Simulation summary

WC gives Mg2ScPd (F-43m) a calculated band gap of 0.0 eV. r2SCAN+D3(BJ) gives ordered RbInSi0.5Ge1.5O6 (P1) a mean electronic relative permittivity of 3.239 and a long-wavelength refractive index (mean over directions) of 1.800. r2SCAN predicts that ordered Sn1.25Si0.75Pb (P3m1) has a lowest optical phonon at the zone centre (negative if imaginary) of 18.15 cm⁻¹. r2SCAN+rVV10 gives PdNi2Ge4 (R-3m) (+1.5% biaxial strain in the (0001) plane) a volume of 15 Å³/atom. HSE06 predicts that InCuSb (F-43m) has a calculated band gap of 0.0 eV. HISS gives ordered In0.5Ga0.5AlO3 (R-3) a calculated band gap of 6.1 eV. PET-OMAD-S (machine-learned potential) gives Li2MgPbSe3S (P1) a volume of 25 Å³/atom. HISS predicts that Zr4AgGa (I422) (under uniaxial strain of -1.6% in the [100] direction) has a density of states within about 0.2 eV of the Fermi level of 0.814 states/eV per atom. HISS predicts that Mg5ZnS2Te4 (Cm) has a hole mass (harmonic mean over directions) of 0.649 m_e, a shear modulus (Hill average) of 17.77 GPa, a Young's modulus (Hill average) of 47.26 GPa, a highest zone-centre vibration of the computed cell of 340.1 cm⁻¹, an energy of mixing from Zn3STe2 and Mg3STe2 in the Imm2 structure of 20.05 meV/atom and a Poisson's ratio (Hill average) of 0.330. r2SCAN gives monoclinic CaGe2O5 (+1% biaxial strain parallel to (001)) a lowest optical phonon at the zone centre (negative if imaginary) of 85.16 cm⁻¹, a mean electronic relative permittivity of 3.542 and a long-wavelength refractive index (mean over directions) of 1.882. MS2 predicts that SrAg2Se2 (I4/mmm) has a volume of 23 Å³/atom. r2SCAN+D3(BJ) gives Ta2NbAsSb2 (Amm2) a volume of 20 Å³/atom. GFN1-xTB (tight binding) gives ordered In0.25Ga0.75P0.75As0.25 (R3m) (-0.5% biaxial strain parallel to (0001)) a volume of 23 Å³/atom. DD-RSH-CAM predicts that POF (P1) has a calculated band gap of 7.9 eV. N12 gives LaIrGa3 (I4mm) a formation energy of -0.7 eV/atom. SOGGA gives Ca2SbBr (P4/mmm) (remark: without LO-TO splitting) a highest zone-center phonon of 207 cm-1.